{"compound": "Pt2Ni2CuRu3", "space_group": "I4mm", "method": "DFT-PBEsol", "formation energy [eV per atom]": 0.12}
{"compound": "ZrMoS2Te2", "space_group": "P-6m2", "method": "rev-vdW-DF2", "formation energy [eV per atom]": -0.73}
{"compound": "PdK₂H₃Cl", "space_group": "Amm2", "method": "SCAN", "onset of strong absorption (10 per μm) [eV]": 2.825, "reflectance at 589 nm [%]": 11.48, "refractive index at 589 nm": 2.025, "extinction coefficient at 589 nm": 0.000, "refractive index at 193 nm": 1.443, "extinction coefficient at 193 nm": 0.758}
{"compound": "PtSnO₄", "space_group": "Cmmm", "system": "(100) in-plane biaxial strain of +1.5%", "method": "DFT (LDA)", "computed band gap [eV]": 0.00}
{"compound": "chalcopyrite zinc tin antimonide", "system": "(110) in-plane biaxial strain of -1%", "method": "DFT-HSE06", "volume [Å³ per atom]": 31.3}
{"compound": "C₈H₁₈N₄O₆", "space_group": "P2₁/c", "system": "under 2 GPa pressure", "method": "N12", "remark": "doubtful", "hole mass (harmonic mean over directions) [m_e]": 6.619}
{"compound": "ordered Cs₀.₅K₂.₅P", "space_group": "P3m1", "system": "in the RbK₅P₂ lattice", "method": "DFT-PBEsol", "remark": "doubtful: the gap is so narrow that the bands may be inverted", "hole mass (harmonic mean over directions) [m_e]": 1.937}
{"compound": "PbAlMn", "space_group": "P4/nmm", "method": "DFT-PBEsol", "volume [Å³ per atom]": 18.1}